First-principles data

When C on Ga's site with added H near the interface of SiO2 on the polar faces of GaN (3.7 Å into the GaN from interface 1, the Ga face, (0001), of GaN against SiO2) is calculated with HSE (remark: one site in one model; not checked against measurements), the hydrogen binding energy (> 0 if bound) relative to the interstitial 4.8 Å within GaN, EF at the CBM of GaN is 3.20 eV.